compound & symmetry & theory & remark & highest magnetic moment on any atom [μB] & magnetisation μ_0M [T] & lowest energy among non-FM spin configurations, referenced to FM [meV per magnetic atom] \\
\hline
Li₂GdAlNb₂₀O₃₂ & P1 & r²SCAN & the magnetic order is undecided & 6.82 & 0.11 & 0.0 \\